| Compound | Symmetry | Case | Theory | Total energy per atom referenced to zero strain [meV/atom] | Uniaxial stress (tension positive) [GPa] |
|---|---|---|---|---|---|
| orthorhombic Mo2 Ni1 W1 | Cmm2, #35 | +0.8% uniaxial deformation along [100] | PET-OMAD-S (machine-learned potential) | 0.632 | 1.787 |